Calculated properties

According to GGA-PBEsol, a neutral Sn vacancy (site 2 of 4) in Sn2SiGe3 (P3m1) (36-atom cell, from the pure elements) (remark: doubtful) has a formation energy of 1.2 eV. At the GGA-PBEsol level, a neutral vacant H site in F2H2KRb3 (I4/mmm) (32-atom cell, from the pure elements) shows a formation energy of 1.1 eV. According to MS2, a neutral vacant W site (next to 3 C and 3 N) in CN2NbW2 (P3m1) (24-atom cell, from the pure elements) (remark: doubtful: it includes the strain energy of another functional's geometry) has a formation energy of 3.0 eV. At the LDA level, a neutral O vacancy (site 1 of 6) in Hf3ZrO8 (Amm2) (24-atom cell, from the pure elements) (remark: doubtful: it includes the strain energy of another functional's geometry) shows a formation energy of 6.7 eV. According to r²SCAN, a neutral vacant Ga site (site 2 of 2) in Ga2NbO8Sb (Cm) (36-atom cell, from the pure elements) (remark: doubtful: it includes the strain energy of another functional's geometry) has a formation energy of 9.8 eV. According to GGA-PBE, a neutral vacant Ta site in Si4TaW (C2/m) (36-atom cell, from the pure elements) has a formation energy of 4.1 eV. At the SevenNet-0 (machine-learned potential) level, a neutral vacant O site in monoclinic HNaO (24-atom cell, from the pure elements) shows a formation energy of 3.9 eV. According to r²SCAN, a neutral vacant P site (next to 4 Al) in Al3AsGaP3 (R3m) (32-atom cell, from the pure elements) (remark: doubtful: it includes the strain energy of another functional's geometry) has a formation energy of 4.4 eV. According to revPBE+D3(BJ), the neutral Si self-interstitial in N2SiZn (P3m1) (under -0.75% of biaxial strain in the (0001) plane (on the ordered crystal's own axes), 36-atom cell, from the pure elements) (remark: doubtful: it includes the strain energy of another functional's geometry) has a formation energy of 3.3 eV. According to MACE-MPA-0 (machine-learned potential), a neutral vacant Al site in AlGaIn2P4 (Pmm2) (32-atom cell, from the pure elements) has a formation energy of 3.3 eV. According to MS2, the neutral Mo self-interstitial in MoP (Amm2) (under +2% of biaxial strain in the (10-10) plane, 32-atom cell, P-rich) (remark: doubtful: it includes the strain energy of another functional's geometry) has a formation energy of 7.6 eV. According to PET-OMat-S (machine-learned potential), a neutral Nb vacancy (5-fold site) in Zr2Nb3SiCN3 (Cm) (30-atom cell, from the pure elements) has a formation energy of 1.3 eV. At the r²SCAN level, a neutral Ni-on-Si antisite defect (site 2 of 2) in NiP4Si3 (I-42m) (32-atom cell, from the pure elements) shows a formation energy of 0.0 eV. At the GGA-PBE level, a neutral W-on-Hf antisite defect in HfO4W (P4/mmm) (24-atom cell, from the pure elements) (remark: doubtful: it includes the strain energy of another functional's geometry) shows a formation energy of 6.3 eV. According to MACE-MPA-0 (machine-learned potential), a neutral S-on-Sn antisite defect in a sheet of S2Sn (36-atom cell, Sn-rich) has a formation energy of 3.8 eV. At the GGA-PBEsol level, a neutral H interstitial defect in rock-salt BaSe (32-atom cell, Se-rich) shows a formation energy of 1.5 eV. According to optB88-vdW, a neutral Ga vacancy in MnGa4 (Im-3m) (30-atom cell, Mn-rich) (remark: doubtful: it includes the strain energy of another functional's geometry) has a formation energy of 0.8 eV. At the r²SCAN level, a neutral Pd-on-Se antisite defect (next to 2 Pd and 1 Pt) in PdPtSe4 (P2/m) (24-atom cell, from the pure elements) (remark: doubtful: it includes the strain energy of another functional's geometry) shows a formation energy of 0.7 eV. According to GGA-PBE, a neutral vacant Cd site (site 1 of 4) in Cd4MgSTe4 (Cm) (30-atom cell, from the pure elements) (remark: doubtful) has a formation energy of 2.8 eV. According to GGA-PBE, a neutral vacant Ti site (site 2 of 2) in HfN2Ti (P2/m) (24-atom cell, from the pure elements) has a formation energy of 2.3 eV. At the GGA-PBEsol level, a neutral Te-on-Se antisite defect in a sheet of Al2SeTe (36-atom cell, from the pure elements) shows a formation energy of 0.6 eV. At the PET-MAD-S 1.6 (machine-learned potential) level, the neutral Tl self-interstitial in CsCl-type MgTl (32-atom cell, Tl-rich) shows a formation energy of 1.8 eV. At the GGA-PBEsol level, a neutral Sc vacancy (site 2 of 3) in Sc5AlN6 (P2/m) (24-atom cell, from the pure elements) (remark: doubtful) shows a formation energy of 9.9 eV. At the GGA-PBEsol level, a neutral F interstitial defect in ILiO3 (P3) (30-atom cell, from the pure elements) shows a formation energy of 0.5 eV.